Computed values

RPBE//rev-vdW-DF2 gives the reaction Ru(cymene)(chd)* → Ru(cyclo[CH2CHCHCHCHCH])(cymene)* + H* on Ru(0001) precovered with 5.0 H per nm² (1.59 nm² cell, chd: 1,3-cyclohexadiene, cymene: p-cymene) (remark: the search may have missed a lower arrangement of the layer; the reactant is unbound in this method, so this means little) an intrinsic activation energy of the surface step, from the adsorbed reactant of 0.13 eV. r2SCAN+rVV10//rev-vdW-DF2 gives the reaction cyclo[C(CH3)(O)CHCHCHCHCH]* → PhMe* + O* on Mo(110) (remark: the same calculation in rev-vdW-DF2 missed its lab check) an intrinsic activation energy of the surface step, from the adsorbed reactant of 0.14 eV.